First-principles data

With PET-OMat-S (machine-learned potential), we obtain for Nd2MnReSn2 [P-4m2] an elastic modulus C44 of 16.16 GPa, an isotropic Poisson ratio (VRH) of 0.324, a longitudinal sound speed in the polycrystalline material of 3.651 km s⁻¹, a polycrystalline shear wave velocity of 1.862 km s⁻¹ and a Θ_D (elastic) of 214.5 K.